At the GGA-PBEsol level, zinc telluride [P63mc, #186] ([11-20] axis strained by +1.5%, remaining dimensions unchanged) shows a m_h* (harmonic average over directions) of 0.192 m_0, an E_strain of 1.290 meV atom⁻¹ and a uniaxial stress (+ tensile, − compressive) of 1.254 GPa. Experimentally, unstrained ZnTe (F-43m) has a hole mass of 0.65 m_e (298 K).
According to PBE+D3(BJ), Hf4SSe6Te [P3m1] (+3% uniaxial strain along [1-100], other dimensions held) has an E_strain of 6.804 meV atom⁻¹ and a uniaxial stress (+ tensile, − compressive) of 3.053 GPa.
At the MEAM (force field) level, MnFe3Ni12 [P4/mmm] shows a G_H of 88.08 GPa, a Young's modulus (Voigt–Reuss–Hill average) of 227.7 GPa, an elastic stiffness constant C11 of 271.8 GPa, an elastic stiffness constant C12 of 137.8 GPa, an elastic stiffness constant C13 of 138.1 GPa and an elastic stiffness constant C33 of 273.8 GPa.
At the PBE+U level, AgCoKO2 [P-1, #2] shows a lattice parameter a of 6.442 Å, a b-axis length of 7.250 Å and a lattice parameter c of 8.270 Å.
According to GGA-PBEsol, BeCGeTe [I212121, #24] (-1.5% (010) biaxial strain) has an electronic density of states near the Fermi level (within about 0.2 eV) of 0.131 states/eV per atom, an E_strain of 3.096 meV atom⁻¹ and a direction-averaged in-plane stress σ_ip (positive for tension) of -1.933 GPa.
According to PBE+U, BaGd2O9Ta2 [Aea2, #41] has a lattice parameter a of 5.611 Å, a b-axis length of 25.55 Å and a lattice parameter c of 5.677 Å.
At the PBEsol+U level, CsF4KMn [I4mm, #107] shows a volume per atom of 18.0 A^3/atom.
At the MACE-MPA-0 (machine-learned potential) level, LiS2Sb [P4/mmm, #123] (under 4 GPa) shows a volume per atom of 18.9 A^3/atom.